With r²SCAN + one-dimensional multiphonon theory with HSE06 coupling, we obtain for scandium replacing silicon adjacent to phosphorus replacing carbon in 4H-SiC (space group P6$_3$mc, no. 186) (on the quasi-cubic site of C and the quasi-cubic site of Si, net spin 1 μB at charge +1 and 0 μB at charge 0) (remark: near or past the s-wave limit, so it only shows fast capture; such values missed their lab check badly, and real capture can be far faster) a direct multiphonon-emission cross section for valence-band hole capture at 300 K, q = 0 of 2.3e-14 cm².